Computed values

Crystal	Symmetry	System	Functional	Remark	PAW-sphere p spin population of the atom [electrons]
theta-Al₂O₃	-	Mg incorporated on the Al sublattice adjacent to Ga incorporated on the Al sublattice, charge +1, spin 1, on the Al site with 4 O at a mean 1.77 Å and the Al site with 6 O at a mean 1.93 Å, about C1 symmetry, nucleus: O with 3 Al at 1.77 to 1.87 Å, 5.03 Å from the atom with the most spin	HSE	-	0.053
monoclinic HfO2	P21/c	Ca on Hf's site next to F on O's site, charge 0, spin 1/2, on the O site with 3 Hf at a mean 2.08 Å, about C1 symmetry, nucleus: O with 2 Hf at 2.04 to 2.12 Å, 1 O at 2.13 Å and 1 Ca at 2.35 Å, with the most spin	HSE	this charge is never the stable one	0.518
ZrHfO₄	Pc	Co incorporated on the Hf sublattice, polar orthorhombic phase, Hf and Zr in alternate (001) planes, charge -1, spin 2, about C1 symmetry, nucleus: O with 1 Hf at 2.10 Å, 2 Zr at 2.11 to 2.23 Å and 1 Co at 2.22 Å, 2.22 Å from the atom with the most spin	HSE	-	0.067
monoclinic ZrO₂	P2₁/c	Hg incorporated on the Zr sublattice, charge -1, spin 1/2, about C1 symmetry, nucleus: O with 3 Zr at 2.05 to 2.16 Å, 2.68 Å from the atom with the most spin	HSE	this charge is never the stable one	0.022
HfSiO4	I41/amd	Mn on Hf's site, charge +2, spin 5/2, about Cs symmetry, nucleus: O with 1 Si at 1.64 Å and 1 Hf at 2.15 Å, 2.83 Å from the atom with the most spin, mean of 2 alike	HSE	-	0.538
cubic Y2O3	Ia-3	Ca on Y's site next to Ca on Y's site, charge -1, spin 1/2, on the Y site with 6 O at a mean 2.28 Å and the Y site with 6 O at a mean 2.28 Å, about C1 symmetry, nucleus: O with 4 Y at 2.25 to 2.37 Å, 2.89 Å from the atom with the most spin	HSE	this charge is never the stable one	0.051
MgO	Fm-3m	F on O's site next to Sc on Mg's site, charge 0, spin 1, about Cs symmetry, nucleus: O with 6 Mg at 2.06 to 2.14 Å, 3.62 Å from the atom with the most spin	HSE	the ground state is unsure	0.026
monoclinic Ga₂O₃	-	Li incorporated on the Ga sublattice, charge 0, spin 1, on the Ga site with 4 O at a mean 1.84 Å, about C1 symmetry, nucleus: O with 3 Ga at 1.85 to 2.00 Å, 4.93 Å from the atom with the most spin	HSE	-	0.110